Computed values

HSE06-D3(BJ)//r²SCAN+rVV10 with a CCSD(T) cluster correction run on β-Si3N4(10-10) surface with 4.5 NH2 groups and 4.5 NH groups per nm², etch step (*N)3Si(NH2) + HF(g) → (*N)3SiF + NH3(g) (HF replacing NH2), 1.32 nm² cell (remark: r2SCAN+rVV10 missed its lab check on barriers; a higher saddle may lie on the way; the saddle covers only a later part of the step; the saddle covers only part of the step) finished: reverse activation barrier with respect to the adsorbed final state = 1.75 eV
r²SCAN (VASP) run on Si (Fd-3m, #227), substitutional Ga solute on the Si site at a coherent (111) twin boundary, charge 0, with its carrier, as in a heavily doped crystal finished: Bader charge of Ga at the site nearest the fault plane = 0.1 e, closest gallium–silicon contact at the position nearest the plane of the fault = 2.386 Å, off-center displacement of Ga at the site closest to the fault plane = 0.01 Å, gallium Bader net charge away from the fault (bulk-like site) = 0.1 e, shortest Ga–Si bond length far from the fault = 2.375 Å, Ga off-site displacement (far from the fault plane) = 0.01 Å
r²SCAN with a full core hole run on amorphous indium gallium zinc oxide with an atomic ratio of In:Ga:Zn = 1:3:2, O atom (neighbours Ga at 1.84 Å (which has 5 O), Ga at 1.85 Å (4 O), In at 2.21 Å (5 O)), defect-free, quenched sample 2, rearranged to a lower form, 1 eV broadening, energy scale calibrated to ZnO's measured peak (remark: such values missed their lab check; a learned potential made the glass) finished: O K-edge absorption onset at a cross section of 0.25 Mb = 531.96 eV, absorption-weighted mean photon energy ⟨E⟩ at the O K edge from 528 to 548 eV = 538.86 eV, X-ray absorption peak energy Ep (O K edge, 1st of 4 peaks) = 535.3 eV, position of the 2nd of 4 oxygen K-edge absorption peaks = 537.3 eV, O K-edge XANES peak position (peak 3 of 4) = 540.9 eV, O K-edge XANES peak energy (peak 4 of 4) = 546.5 eV
harmonic transition-state theory on RPBE//rev-vdW-DF2 run on the reaction Ta((CH3)3CN)(N(CH3)2)* → Ta((CH3)3CN)* + N(CH3)2* on N-terminated ε-TaN(10-11) (remark: only an estimate, as no saddle converged) finished: log10 kf(200 °C) in s⁻¹ = 7.5, log10 kf(300 °C) in s⁻¹ = 8.5, log10 kf(400 °C) in s⁻¹ = 9.1, log10 of the reverse rate coefficient in s⁻¹ per surface site at 300 °C, for unit coverages of the reacting species = 11.5
harmonic transition-state theory on optB88-vdW//rev-vdW-DF2 run on surface reaction MoO2Br2* + SiI3* ⟶ MoO2Br* + SiBrI3* on the Si-terminated tetragonal MoSi2(112) slab (remark: the same calculation in rev-vdW-DF2 missed its lab check on barriers; further bonds break past the saddle) finished: 200 °C forward rate constant per site at unit coverages, log10(k/s⁻¹) = 7.1, 300 °C forward rate constant per site at unit coverages, log10(k/s⁻¹) = 8.2, 400 °C forward rate constant per site at unit coverages, log10(k/s⁻¹) = 9.0
transition-state theory with Eckart tunneling on CCSD(T)//ωB97X-D3(BJ) run on homogeneous gas reaction Ga(CH3)3 + CH3 → Ga(CH2)(CH3)2 + CH4 (abstraction route) (remark: this method's rates of abstraction were about tenfold off measurements; its basis overbinds saddles with such heavy atoms, so the barrier is probably too low) finished: log10 k_HPL at 100 °C (k in cm³/molecule/s) = -18.2, log10 k_HPL at 200 °C (k in cm³/molecule/s) = -17.1, log10 k_HPL at 300 °C (k in cm³/molecule/s) = -16.3, log10 k_HPL at 400 °C (k in cm³/molecule/s) = -15.6
LAK on r²SCAN geometries run on amorphous InGaZnO4 (cooled at 270 K/ps), Zn atom (bonded to 4 O at 1.93 to 2.08 Å), defect-free, quenched sample 4 (remark: such values missed their lab check; a learned potential made the glass) finished: ⁶⁷Zn quadrupole coupling constant (C_Q) = -19.0 MHz
rev-vdW-DF2 run on (CH3)3CN adlayer on the Si-terminated Mo3Si(110) surface, 2.03 nm² cell (remark: not checked against measurements; a forced packing, past saturation; lies above a mixture of thinner and denser layers in rev-vdW-DF2) finished: adlayer formation energy per adsorbate at 4.4 nm⁻², from CH4(g), NH3(g) and H2(g) = 2.99 eV
ωB97M-V/C-PCM//B3LYP-D4 with no outer waters and a literature proton hydration energy run on half-reaction [Sn(OH)3(H2O)3]⁺(aq) + 2 e⁻ → [Sn(OH)3]⁻(aq) + 3 H2O (remark: the same calculation in ωB97M-V/SMD missed its lab check) finished: standard redox potential (vs. SHE) = 0.17 V
DD-PBE0 on HSE06 geometries run on monoclinic O2Zr, Zr_i defect, charge +1, spin 1/2, about C1 symmetry, nucleus: Zr with 7 O at 2.13 to 2.44 Å and 2 Zr at 2.57 to 2.76 Å, part of the defect and with the most spin (remark: hardly checked against measurements for such a metal; much of the isotropic part may be the PAW potential's error; the isotropic part is numerically unsure by about 3 MHz; the orbital term is left out, and may be large; the isotropic part lacks core polarization) finished: ⁹¹Zr isotropic hyperfine coupling constant = -30.1 MHz
transition-state theory on r²SCAN+rVV10 run on Cu2O(100) with 5.6 bridging OH/nm² (model of native copper oxide), reaction O-H* + MoCl5 → O-MoCl4* + HCl at a full inhibitor layer of ethanol (bound by EtOH + OH* → C2H5O* + H2O; 5.6 per nm²), less one molecule per cell,, 1.43 nm² cell, gas at 10 Pa (remark: not checked against measurements; an unconfirmed saddle; the separated products may be too high; with estimated vibrations) finished: log10 of the site-normalized net reaction rate in s⁻¹ at 250 °C, with competing channels neglected = 3.9, log10 of the site-normalized net reaction rate in s⁻¹ at 400 °C, with competing channels neglected = 4.1, log10 of the site-normalized net reaction rate in s⁻¹ at 550 °C, with competing channels neglected = 4.0
ωB97M-V without VV10//ωB97X-D3(BJ) run on gaseous TaCl(OMe), name: chloro(methoxo)tantalum (remark: not checked against measurements; a ground state's spin is unsure; spin-contaminated) finished: mean static electronic polarisability = 13.1 Å3
LDA run on Zr-alloyed SrTiO3 perovskite with 3 Zr on the Ti sublattice per 8 formula units, one quasi-random cell, stress-free, space group P1, pseudocubic axes a ≤ b ≤ c, single domain at 0 K and fixed strain (remark: the same calculation in r2SCAN+rVV10 missed its lab check; the cell is polar, so this may be a frozen ferroelectric's response; omits the quantum motion that keeps real SrTiO3 non-polar) finished: average static dielectric constant = 82.3, a-axis static dielectric constant = 86.7, static permittivity in the b direction = 88.1, static relative permittivity along the c axis = 72.0
RPBE on rescaled rev-vdW-DF2 geometries run on N in place of one Ru atom 3.0 Å below the Ru(10-10) surface, N relaxes off the site (remark: the same calculation in rev-vdW-DF2 missed its lab check on pure metals) finished: reaction energy of N-for-Ru substitution by NH3 gas, with 3/2 H2(g) and solid Ru as by-products = 4.22 eV, solute segregation energy (zero at the corresponding site 4.6 Å deep, negative where this site is more stable) = -0.09 eV
RPBE run on Ni segregated at the Σ5 (310)[001] symmetric tilt grain boundary in fcc Rh, one solute atom per 0.91 nm² (remark: only its sign in r2SCAN was checked against measurements) finished: Rice-Wang change in cleavage work per impurity atom (negative when embrittling), impurity left in place on cleavage = 0.12 eV
rev-vdW-DF2 run on Al3Sc(110) surface (Pm-3m, #221), outer planes as cut: Al2/AlSc/Al2/AlSc at depths of 0.0/1.4/2.9/4.3 Å (remark: not checked against measurements) finished: WF = 4.21 eV
HSE06 on r²SCAN+rVV10 geometries run on Pca2₁ Hf0.5Zr0.5O2 with 3.12% Cd on cation sites, compensated by vacancies on 1.56% of O sites, stress-free, one quasi-random Zr16Hf15CdO63 cell, uniform polarization reversal with oxygen crossing the cation planes, through Pbcm (remark: not checked against measurements) finished: polarisation switching barrier = 178.4 meV per formula unit
PBE0-D3(BJ)//ωB97X-D3(BJ) run on CrBr3 → CrBr2 + Br (gas phase) (remark: not checked against measurements) finished: BDE(0 K) = 2.31 eV
detailed balance with unit sticking on RPBE//rev-vdW-DF2 run on SiH3Br on the Si-terminated (110) surface of Mo5Si3 (remark: the same calculation in rev-vdW-DF2 missed its lab check on binding energies) finished: base-10 logarithm of the desorption rate constant in s⁻¹ at 200 °C = 11.0, base-10 logarithm of the desorption rate constant in s⁻¹ at 300 °C = 11.9, base-10 logarithm of the desorption rate constant in s⁻¹ at 400 °C = 12.6
r²SCAN+rVV10 run on H-covered Ge(100) at 4.7 H atoms/nm², starting from the clean p(2×2) buckled-dimer surface, 1.28 nm² cell (remark: this method missed its lab check on level shifts) finished: highest occupied state of the slab relative to the vacuum level = -4.94 eV, E_LUMO − E_vac of the slab = -4.09 eV
optB88-vdW//rev-vdW-DF2 run on reaction Co(iPr-amd)2(g) + Al(CH3)3(g) → CoAl(s) + 2 CH3CN(g) + 13/2 C2H4(g) + 2 HCN(g) + 9/2 H2(g), iPr-amd: N,N'-diisopropylacetamidinate (remark: this method missed its lab check, putting depositions too far uphill) finished: electronic energy change of the reaction, ΔE = 9.91 eV, Gibbs reaction energy at 200 °C, all gases at 1 bar each = -0.79 eV, Gibbs reaction energy at 300 °C, all gases at 1 bar each = -2.68 eV, Gibbs reaction energy at 400 °C, all gases at 1 bar each = -4.56 eV
r2SCAN run on interfacial Mg in the Mo(110)/SiO2(0001) coincidence interface (crystalline SiO2, α-quartz structure, O-terminated), one solute atom per 1.19 nm², matched at 17:6 surface cells, rotated by 4.7°, SiO2 strained by -0.9% and -4.3% (remark: not checked against measurements; an idealized interface, with no sites tried inside the SiO2; the partner has distorted) finished: min E_seg vs. substitutional solute in bulk Mo (E_seg < 0: segregation favored) = -2.23 eV
HSE06-D3(BJ)//r²SCAN+rVV10 run on a-SiO2 with a surface OH coverage of 4.1 per nm², (cyclopentadienyl)tris(dimethylamido)hafnium adsorbed on a full inhibitor layer of 2,2,6,6-tetramethyl-3,5-heptanedione (enol) (bound by Hthd + OH* → C11H19O2* + H2O; 1.4 per nm²), less one molecule per cell,, 1.45 nm² cell (remark: not checked against measurements; one patch of a glass that a learned potential made; the slab has a lower form) finished: molecular ΔE_ads (negative for binding) = -1.12 eV
r²SCAN+rVV10 run on polar orthorhombic (Pca21) Hf0.5Zr0.5O2 with Ge on 6.25% of the cation sites, clamped to the polar phase's (001) plane at -2% biaxial strain, in its own lowest orientation, one quasi-random Hf15Zr15Ge2O64 cell finished: average effective coordination number of O = 3.2, mean bond distance of O to its bonded neighbours = 2.112 Å